Simulation summary

We ran r²SCAN+rVV10 on the reaction Al* + F* + iPrOH(g) → Al(OiPr)* + HF(g) at a top Al atom (originally bonded to 3 F and 3 O) on α-Al2O3(0001) slab with a fluorinated surface holding 10.2 F per nm² (reconstructed surface, 1.37 nm² cell) (remark: not checked against measurements; the surface has many rebuilt forms, and lower ones may exist) and found that its ligand uptake energy (negative = exothermic) is -0.67 eV.

We ran r²SCAN+rVV10 on the band of the C-H stretch of CH3 bonded to N (the higher in wavenumber of 2 such; 2 modes per cell) at the reacting site after the step SiMe3(NMe2) → SiMe3* + NMe2* on pristine InAs(110) (1.6 nm² supercell) (remark: the product may have lower forms) and found that its min. harmonic freq. in the band is 2935 cm-1, its harmonic wave number of the uppermost mode in the band is 2954 cm-1, its harmonic frequency (E ⊥ surface) is 2942 cm-1 and its harmonic IR band position for light polarized parallel to the surface is 2937 cm-1.

When cleavage through a sheet of Ag on Cu sites in the (100) plane of Cu (No. 225) (Γ_Ag = 3.92 nm⁻² (1 per 4 primitive 2D cells), cell charge q = 0, cleaved between atomic planes spaced by 1.79 Å) is calculated with RPBE on rescaled r²SCAN geometries (remark: not checked against measurements), the energy per unit cross-sectional area to cleave into two relaxed surfaces is 2.15 J/m2.

We ran r²SCAN molecular dynamics on one impact of a neutral 25 eV Ar atom on NH2/NH-bearing β-Si3N4(0001) (6.0 and 6.0 per nm² respectively) after 4.0 exchanges per nm² of NH2 for Cl (normal incidence, aimed 0.1 Å from the highest Si atom, on a line passing 0.53 Å from H 0.8 Å above the top and 0.93 Å from N at the top, slab at 0 K, depth measured below the host's highest atom, negative above it) (remark: the total energy wasn't well conserved; one trajectory, not a mean) and found that its ΔE_pot at 1.2 fs is -0.01 eV, its ΔE_pot at 7.1 fs is 0.04 eV, its ΔE_pot at 13 fs is 0.78 eV, its ΔE_pot at 18.9 fs is 3.63 eV, its ΔE_pot at 24.8 fs is 6.33 eV and its ΔE_pot at 26.3 fs is 6.55 eV.

We ran optB86b-vdW on r²SCAN geometries on dissolved Cr in Ti2N (No. 136) (chemical potentials bounded by the elemental phases or spontaneous vacancy formation, competing compounds not considered) (remark: not checked against measurements; this route is in doubt) and found that its equilibrium Ea for interstitial diffusion from the ground-state site, Ti-rich is 2.96 eV and its equilibrium Ea for interstitial diffusion from the ground-state site, N-rich is 5.14 eV.

We ran DD-r²SCAN on V_B in c-BN (net magnetization 3 μB (q = 0), 2 μB (q = -1)) (remark: such values missed their lab check) and found that its vertical luminescence energy for conduction-band electron capture, initial defect charge 0 is 3.45 eV, its vertical optical ionization energy, electron to the conduction band, initial charge state -1 is 4.57 eV, its photon energy of vertical emission on hole capture at charge -1, if radiative is 2.11 eV and its vertical photoionisation energy for hole release from charge state 0 is 3.23 eV.

We ran harmonic transition-state theory on rev-vdW-DF2 on the reaction Ir(C2H4)2(Cp)* → Ir(cyclo[CCHCHCHCH])(C2H4)2* + H* on Ir(100) (remark: this method missed its lab check on barriers) and found that its log10 k_fwd (s⁻¹) at 200 °C is 7.8, its log10 k_fwd (s⁻¹) at 300 °C is 8.6, its log10 k_fwd (s⁻¹) at 400 °C is 9.2 and its log10 of the reactive sticking coefficient at 300 °C is 0.0.

We ran RPBE ΔSCF on r²SCAN+rVV10 geometries on an O atom (bonded to C and Si, and to 2 W of the surface) of intact adsorbed Si(OEt)4 on bare W(110) (coverage 0.88 per nm²) (remark: its lab check passed, but had no case like this; partly dissociated, with a bond stretched by over 18%; at best metastable, as a reacted form is lower) and found that its O 1s core-level binding energy relative to EF (calibrated against one experimental peak) is 532.19 eV.